Simulation summary

r²SCAN predicts that interstitial H at the P core of the perfect 60° dislocation in InP (F-43m) (Burgers vector 1/2⟨110⟩, line along ⟨110⟩, glide plane (111), core structure: glide set, with a 5/7 ring and a single period, one defect per 16.7 Å of line) has a d_min(H–X) in bulk, X = any neighboring atom, charge state +1 of 1.42 Å and a Lowdin charge of H, bulk defect in charge state +1 of -0.02 e.